Simulation summary

[DFT-PBEsol] Ba₂TiTaO₆ (P4/mmm, tetragonal), -0.5% biaxial strain in the (001) plane: lattice parameter a = 4.013 Å, length of lattice vector c = 8.100 Å, crystallographic density Dx = 7.633 g cm⁻³, mean nearest-neighbour (NN) spacing = 2.160 Å, shortest Ta nearest-neighbour distance = 2.006 Å, maximum first-shell Ta–neighbour separation r_max = 2.007 Å